Computed values

- Sn2GeSiO8 [P2], neutral Ge-on-Si antisite, 48-atom cell, from the pure elements: PET-OMat-S (machine-learned potential) formation energy E_f 2.81 eV
- Ge2SiN4 [Imma], neutral germanium-on-silicon antisite defect (GeSi), pure-element reservoirs, 28-atom supercell: PET-OMat-S (machine-learned potential) formation energy E_f 2.53 eV
- Ta2NbN3 [P3], neutral nitrogen vacancy (VN) (next to 2 Nb and 3 Ta), pure-element reservoirs, 36-atom supercell: r²SCAN formation energy E_f 3.60 eV
- La2GeSi [Amm2], neutral lanthanum vacancy (VLa) (15-fold site), pure-element reservoirs, 32-atom supercell: MACE-MPA-0 (machine-learned potential) formation energy E_f 2.53 eV
- Cd4S2SeTe [R3m], neutral selenium-on-sulfur antisite defect (SeS) (site 2 of 2), pure-element reservoirs, 32-atom supercell: PET-OMat-S+D3(BJ) (machine-learned potential) formation energy E_f 0.21 eV
- ScGaAl2O6 [R3], neutral aluminum vacancy (VAl) (site 1 of 2), pure-element reservoirs, 40-atom supercell: SevenNet-0 (machine-learned potential) formation energy E_f 11.96 eV
- ScInSi2O7 [C2], neutral Sc interstitial, 33-atom cell, from the pure elements: LAK (remark: doubtful: it includes the strain energy of another functional's geometry) formation energy E_f 2.41 eV
- L12-ordered CoNi3, neutral nickel vacancy (VNi), supercell of 32 atoms, under nickel-rich conditions: GGA-PBEsol formation energy E_f 1.83 eV
- Ga2O3 [P-1], neutral oxygen vacancy (VO) (site 2 of 3), supercell of 30 atoms, under gallium-rich conditions: PW91 (remark: doubtful: it includes the strain energy of another functional's geometry) formation energy E_f 1.33 eV
- Bi2O2Se [I4/mmm], neutral oxygen vacancy (VO), pure-element reservoirs, 25-atom supercell: PW91 (remark: doubtful: it includes the strain energy of another functional's geometry) formation energy E_f 3.25 eV
- HfZrTi2O8 [Cm], neutral oxygen vacancy (VO) (site 2 of 8), pure-element reservoirs, 36-atom supercell: r²SCAN formation energy E_f 5.97 eV
- BiRuO3 [R3c], neutral O vacancy, 30-atom cell, from the pure elements: SevenNet-0 (machine-learned potential) (remark: doubtful: it relaxed to a cell whose proportions differ from the given one's by over 8%) formation energy E_f 3.26 eV
- Sc6GaAlC2 [P4/mmm], neutral gallium self-interstitial (Ga_{i}), pure-element reservoirs, 30-atom supercell: GGA-PBEsol formation energy E_f 1.42 eV
- Ta2W2S7Se [P3m1], neutral selenium-on-sulfur antisite defect (SeS) (site 7 of 7), pure-element reservoirs, 36-atom supercell: PBE+D3(BJ) formation energy E_f 0.61 eV
- ZrTiH2 [Pmmm], neutral carbon in an interstitial position (C_{i}), pure-element reservoirs, 32-atom supercell: r²SCAN formation energy E_f -0.57 eV
- LuGaO3 [C2/m], neutral oxygen vacancy (VO) (site 2 of 3), pure-element reservoirs, 30-atom supercell: SevenNet-l3i5 (machine-learned potential) formation energy E_f 5.53 eV